Task: estimate the r2SCAN result for Ca<sub>6</sub>Si<sub>2</sub>NF (Fm-3m).
Answer: n-type DOS effective mass 0.34 m_e, effective density of states in the conduction band at room temperature 5e+18 per cm³, energy separation to the next conduction band 0.00 eV, hole effective mass 0.14 m_e, valence band DOS mass 0.50 m_e and N<sub>v</sub> at room temperature 9e+18 per cm³

Q: What does r2SCAN+rVV10 give for Na3Li2Br3Cl2 (I4/mmm)?
A: The n-type DOS effective mass is 0.39 m_e, the effective density of states in the conduction band at room temperature is 6e+18 per cm³, the energy separation to the next conduction band is 0.75 eV, the hole effective mass is 2.8 m_e, the valence band DOS mass is 8.7 m_e and the N<sub>v</sub> at room temperature is 6.5e+20 per cm³.

Task: estimate the r2SCAN+rVV10 result for SnSiO<sub>3</sub> (R-3).
Answer: n-type DOS effective mass 3.5 m_e, effective density of states in the conduction band at room temperature 1.6e+20 per cm³, energy separation to the next conduction band 1.59 eV, hole effective mass 0.45 m_e, valence band DOS mass 0.44 m_e and N<sub>v</sub> at room temperature 7.3e+18 per cm³

Task: estimate the r2SCAN+U result for ZnMn<sub>3</sub>O<sub>7</sub> (R-3).
Answer: n-type DOS effective mass 3.2 m_e, effective density of states in the conduction band at room temperature 1.4e+20 per cm³, energy of the next same-spin conduction band above the lowest conduction band 0.07 eV, opposite-spin CB edge relative to the overall CB minimum 0.64 eV, hole effective mass 8.8 m_e and valence band DOS mass 8.1 m_e

Q: What does r2SCAN give for SrB<sub>2</sub>O<sub>4</sub> (P2<sub>1</sub>/c)?
A: The n-type DOS effective mass is 0.95 m_e, the effective density of states in the conduction band at room temperature is 2.3e+19 per cm³, the energy separation to the next conduction band is 0.04 eV, the hole effective mass is 8.4 m_e, the valence band DOS mass is 12 m_e and the N<sub>v</sub> at room temperature is 1.1e+21 per cm³.

Q: What does r2SCAN give for Rb<sub>3</sub>Sr<sub>2</sub>PuO<sub>6</sub> (C2/m)?
A: The n-type DOS effective mass is 27 m_e, the effective density of states in the conduction band at room temperature is 3.6e+21 per cm³, the energy of the next same-spin conduction band above the lowest conduction band is 0.39 eV, the hole effective mass is 12 m_e, the valence band DOS mass is 9.5 m_e and the N<sub>v</sub> at room temperature is 7.3e+20 per cm³.

Q: What does r2SCAN give for K2SrVB5O12 (P21)?
A: The n-type DOS effective mass is 23 m_e, the effective density of states in the conduction band at room temperature is 2.8e+21 per cm³, the energy separation to the next conduction band is 0.00 eV, the hole effective mass is 31 m_e, the valence band DOS mass is 18 m_e and the N<sub>v</sub> at room temperature is 1.9e+21 per cm³.

Q: What does r2SCAN+rVV10 give for C<sub>14</sub>H<sub>12</sub>O<sub>5</sub> (P-1)?
A: The n-type DOS effective mass is 8.7 m_e, the effective density of states in the conduction band at room temperature is 6.4e+20 per cm³, the energy separation to the next conduction band is 0.01 eV, the hole effective mass is 2.8 m_e, the valence band DOS mass is 4.2 m_e and the N<sub>v</sub> at room temperature is 2.1e+20 per cm³.

Q: What does r2SCAN+U give for Fe<sub>2</sub>(SO<sub>4</sub>)<sub>3</sub> (R-3)?
A: The n-type DOS effective mass is 23 m_e, the effective density of states in the conduction band at room temperature is 2.7e+21 per cm³, the energy of the next same-spin conduction band above the lowest conduction band is 0.00 eV, the opposite-spin CB edge relative to the overall CB minimum is 0.03 eV, the hole effective mass is 13 m_e and the valence band DOS mass is 13 m_e.

Task: estimate the r2SCAN+rVV10 result for Cs3BaSr2Br9 (P-3m1).
Answer: n-type DOS effective mass 0.41 m_e, effective density of states in the conduction band at room temperature 6.5e+18 per cm³, energy separation to the next conduction band 0.69 eV, hole effective mass 2.6 m_e, valence band DOS mass 7.6 m_e and N<sub>v</sub> at room temperature 5.2e+20 per cm³

Q: What does r2SCAN give for Cs2PuO2(OH)2 (P-1)?
A: The n-type DOS effective mass is 14 m_e, the effective density of states in the conduction band at room temperature is 1.3e+21 per cm³, the energy of the next same-spin conduction band above the lowest conduction band is 0.42 eV, the opposite-spin CB edge relative to the overall CB minimum is 1.26 eV, the hole effective mass is 8.6 m_e and the valence band DOS mass is 9.8 m_e.

Q: What does r2SCAN give for RbKIrF<sub>6</sub> (P312)?
A: The n-type DOS effective mass is 27 m_e, the effective density of states in the conduction band at room temperature is 3.4e+21 per cm³, the energy of the next same-spin conduction band above the lowest conduction band is 2.67 eV, the valence band DOS mass is 38 m_e, the N<sub>v</sub> at room temperature is 5.9e+21 per cm³ and the VB1–VB2 splitting in the spin channel of the VBM is 0.00 eV.

Task: estimate the r2SCAN result for Cu<sub>2</sub>MgSe<sub>2</sub> (R-3m).
Answer: n-type DOS effective mass 0.10 m_e, effective density of states in the conduction band at room temperature 8.1e+17 per cm³, energy separation to the next conduction band 1.93 eV, hole effective mass 0.77 m_e, valence band DOS mass 4.2 m_e and N<sub>v</sub> at room temperature 2.2e+20 per cm³

Task: estimate the r2SCAN+rVV10 result for SrPr<sub>2</sub>Se<sub>4</sub> (I-42d).
Answer: n-type DOS effective mass 0.56 m_e, effective density of states in the conduction band at room temperature 1.1e+19 per cm³, energy separation to the next conduction band 0.09 eV, hole effective mass 0.90 m_e, valence band DOS mass 4.5 m_e and N<sub>v</sub> at room temperature 2.4e+20 per cm³

Task: estimate the r2SCAN result for Cu<sub>2</sub>MnSiSe<sub>4</sub> (I-42m).
Answer: n-type DOS effective mass 0.35 m_e, effective density of states in the conduction band at room temperature 5.2e+18 per cm³, energy of the next same-spin conduction band above the lowest conduction band 0.64 eV, hole effective mass 1.4 m_e, valence band DOS mass 2.6 m_e and N<sub>v</sub> at room temperature 1e+20 per cm³

Q: What does r2SCAN+rVV10 give for Ba<sub>2</sub>MgSb<sub>2</sub> (Ibam)?
A: The n-type DOS effective mass is 0.51 m_e, the effective density of states in the conduction band at room temperature is 9.1e+18 per cm³, the energy separation to the next conduction band is 0.05 eV, the hole effective mass is 0.48 m_e, the valence band DOS mass is 0.56 m_e and the N<sub>v</sub> at room temperature is 1e+19 per cm³.

Task: estimate the r2SCAN result for RbNpF5 (C2/c).
Answer: n-type DOS effective mass 38 m_e, effective density of states in the conduction band at room temperature 6e+21 per cm³, energy of the next same-spin conduction band above the lowest conduction band 0.06 eV, valence band DOS mass 36 m_e, N<sub>v</sub> at room temperature 5.5e+21 per cm³ and VB1–VB2 splitting in the spin channel of the VBM 0.19 eV

Task: estimate the r2SCAN result for PmBi2PuO8 (C2/m).
Answer: n-type DOS effective mass 13 m_e, effective density of states in the conduction band at room temperature 1.2e+21 per cm³, energy of the next same-spin conduction band above the lowest conduction band 0.00 eV, hole effective mass 1.6 m_e, valence band DOS mass 2.0 m_e and N<sub>v</sub> at room temperature 6.9e+19 per cm³

Q: What does r2SCAN give for CaAg<sub>5</sub>F<sub>8</sub> (I-4)?
A: The n-type DOS effective mass is 9.8 m_e, the effective density of states in the conduction band at room temperature is 7.7e+20 per cm³, the energy of the next same-spin conduction band above the lowest conduction band is 1.12 eV, the opposite-spin CB edge relative to the overall CB minimum is 1.17 eV, the hole effective mass is 10 m_e and the valence band DOS mass is 7.7 m_e.

Q: What does r2SCAN+U give for MnZrO3 (R-3)?
A: The n-type DOS effective mass is 8.9 m_e, the effective density of states in the conduction band at room temperature is 6.6e+20 per cm³, the energy of the next same-spin conduction band above the lowest conduction band is 0.14 eV, the hole effective mass is 5.6 m_e, the valence band DOS mass is 18 m_e and the N<sub>v</sub> at room temperature is 1.8e+21 per cm³.

Task: estimate the r2SCAN+rVV10 result for Fr<sub>5</sub>NbO<sub>4</sub>F<sub>2</sub> (Amm2).
Answer: n-type DOS effective mass 0.42 m_e, effective density of states in the conduction band at room temperature 6.8e+18 per cm³, energy separation to the next conduction band 1.34 eV, hole effective mass 4.2 m_e, valence band DOS mass 11 m_e and N<sub>v</sub> at room temperature 9.4e+20 per cm³

Q: What does r2SCAN+rVV10 give for C<sub>4</sub>H<sub>12</sub>N<sub>14</sub>O<sub>2</sub> (P2<sub>1</sub>/c)?
A: The n-type DOS effective mass is 12 m_e, the effective density of states in the conduction band at room temperature is 9.9e+20 per cm³, the energy separation to the next conduction band is 0.00 eV, the hole effective mass is 27 m_e, the valence band DOS mass is 15 m_e and the N<sub>v</sub> at room temperature is 1.5e+21 per cm³.

Task: estimate the r2SCAN result for Sn<sub>4</sub>(C<sub>2</sub>O<sub>4</sub>)(PO<sub>4</sub>)<sub>2</sub> (P2<sub>1</sub>/c).
Answer: n-type DOS effective mass 13 m_e, effective density of states in the conduction band at room temperature 1.1e+21 per cm³, energy separation to the next conduction band 0.00 eV, hole effective mass 2.0 m_e, valence band DOS mass 1.9 m_e and N<sub>v</sub> at room temperature 6.8e+19 per cm³

Q: What does r2SCAN+rVV10 give for C<sub>22</sub>H<sub>17</sub>N (C2)?
A: The n-type DOS effective mass is 4.4 m_e, the effective density of states in the conduction band at room temperature is 2.3e+20 per cm³, the energy separation to the next conduction band is 0.32 eV, the hole effective mass is 4.0 m_e, the valence band DOS mass is 6.7 m_e and the N<sub>v</sub> at room temperature is 4.4e+20 per cm³.